bare TiN(100) versus amorphous SiO2 with 4.1 OH per nm², initial uptake of bis(tert-butylimido)bis(dimethylamido)molybdenum after the inhibitor acetic acid (100 Pa; a layer with a one-molecule gap in each cell wherever it stays), precursor at 10 Pa
functional: transition-state theory on rev-vdW-DF2//r2SCAN+rVV10 (no better than guessing on published processes)
remark: this method missed its lab check on sticking probabilities; first steps on ideal surfaces, not a film's selectivity; one patch of a glass that a learned potential made; the limits are for a further step that takes 1 s or no time; the slab has a lower form; this approach missed its lab check on selectivity; uptake on SiO2 is rough; uptake on TiN(100) may be too low
lower bound of log10 of the TiN(100)-to-SiO2 uptake-rate ratio at 150 °C: -27.9
upper end of the estimated range of log10 of the TiN(100)-to-SiO2 uptake rate ratio at 150 °C: -26.1